Calculated properties

Calculations on gaseous NbH4 (name: niobium tetrahydride) with ωB97X-D3(BJ) yield a Nb-H distance (center to ligand) of 1.760 Å, a smallest H-Nb-H angle of 105 degrees and a largest H-Nb-H angle of 112 degrees.

With ωB97X-D3(BJ), we obtain for the gas-phase ligand exchange NbCl5 + SiH2Cl2 → NbHCl4 + SiHCl3 a Nb-H distance (new bond in the first product) of 1.70 Å, a Nb-H Mayer bond order (new bond in the first product) of 0.95, a Hirshfeld charge on the Nb in the first product of 0.70 e, a Si-Cl distance (new bond in the second product) of 2.03 Å, a Si-Cl Mayer bond order (new bond in the second product) of 1.22 and a Hirshfeld charge on the Si in the second product of 0.35 e.

With ωB97X-D3(BJ), we obtain for the gas-phase formation of NbHF<sub>4</sub> and SiHCl<sub>2</sub>F from NbF<sub>5</sub> and SiH<sub>2</sub>Cl<sub>2</sub> via ligand exchange a Nb-H distance (new bond in the first product) of 1.73 Å, a Nb-H Mayer bond order (new bond in the first product) of 0.96, a Hirshfeld charge on the Nb in the first product of 1.05 e, a Si-F distance (new bond in the second product) of 1.59 Å, a Si-F Mayer bond order (new bond in the second product) of 1.15 and a Hirshfeld charge on the Si in the second product of 0.43 e.

Calculations on the gas-phase formation of NbHF<sub>4</sub> and AlH<sub>2</sub>F from NbF<sub>5</sub> and AlH<sub>3</sub> via ligand exchange with ωB97X-D3(BJ) yield a Nb-H distance (new bond in the first product) of 1.73 Å, a Nb-H Mayer bond order (new bond in the first product) of 0.96, a Hirshfeld charge on the Nb in the first product of 1.05 e, a Al-F distance (new bond in the second product) of 1.66 Å, a Al-F Mayer bond order (new bond in the second product) of 1.08 and a Hirshfeld charge on the Al in the second product of 0.61 e.